Simulation summary

Within r²SCAN+rVV10, trigonal HgTe4 in P3121 is found to have a crystallographic density D_x of 7.23 g/cm3, an energy relative to the most stable decomposition products of 8 meV/atom and a crystal binding energy relative to isolated atoms of 2.21 eV per atom.
trigonal Mg4Sb2O9 in P-3c1 was studied in DFT (r2SCAN), where its crystallographic density D_x equals 4.98 g/cm3, its energy relative to the most stable decomposition products equals -13 meV/atom and its crystal binding energy relative to isolated atoms equals 4.87 eV per atom.
trigonal CsGa3Th3Te3 in P-31m was studied in r²SCAN+rVV10, where its crystallographic density D_x equals 7.09 g/cm3, its energy relative to the most stable decomposition products equals 14 meV/atom, its crystal binding energy relative to isolated atoms equals 4.76 eV per atom and its density of states at the Fermi energy equals 0.21 per eV per atom.
Within DFT (r2SCAN), tetragonal Tl2MoO6 in I41/acd is found to have a crystallographic density D_x of 7.99 g/cm3, an energy relative to the most stable decomposition products of 54 meV/atom and a crystal binding energy relative to isolated atoms of 4.29 eV per atom.
Within DFT (r2SCAN), anti-Ruddlesden-Popper Sr4Sb2O in I4/mmm is found to have a crystallographic density D_x of 4.72 g/cm3, an energy relative to the most stable decomposition products of -72 meV/atom and a crystal binding energy relative to isolated atoms of 3.97 eV per atom.
Within DFT (r2SCAN), Rh2GaBi in P4/nmm is found to have a crystallographic density D_x of 10.12 g/cm3, an energy relative to the most stable decomposition products of 63 meV/atom, a crystal binding energy relative to isolated atoms of 4.40 eV per atom and a density of states at the Fermi energy of 0.28 per eV per atom.
Ac3MgIr in Pnma was studied in r²SCAN+rVV10, where its crystallographic density D_x equals 7.83 g/cm3, its energy relative to the most stable decomposition products equals 97 meV/atom, its crystal binding energy relative to isolated atoms equals 4.50 eV per atom and its density of states at the Fermi energy equals 0.85 per eV per atom.
Within DFT (r2SCAN), monoclinic LaY3Al4O12 in Pm is found to have a crystallographic density D_x of 5.64 g/cm3, an energy relative to the most stable decomposition products of 19 meV/atom and a crystal binding energy relative to isolated atoms of 6.85 eV per atom.
triclinic Rb2C14Te3 in P1 was studied in r²SCAN+rVV10, where its crystallographic density D_x equals 3.15 g/cm3, its energy relative to the most stable decomposition products equals 66 meV/atom, its crystal binding energy relative to isolated atoms equals 6.33 eV per atom and its density of states at the Fermi energy equals 0.10 per eV per atom.
rhombohedral ZnTa27WSi8N40 in R3m was studied in DFT (r2SCAN), where its crystallographic density D_x equals 11.80 g/cm3, its energy relative to the most stable decomposition products equals 71 meV/atom and its crystal binding energy relative to isolated atoms equals 7.12 eV per atom.
cubic Cu6Ge4Si6P12S in I-43m was studied in r²SCAN+rVV10, where its crystallographic density D_x equals 4.05 g/cm3 and its crystal binding energy relative to isolated atoms equals 4.19 eV per atom.
HfZnGa2 in I4/mmm was studied in DFT (r2SCAN), where its crystallographic density D_x equals 9.66 g/cm3, its energy relative to the most stable decomposition products equals 69 meV/atom, its crystal binding energy relative to isolated atoms equals 3.73 eV per atom and its density of states at the Fermi energy equals 0.26 per eV per atom.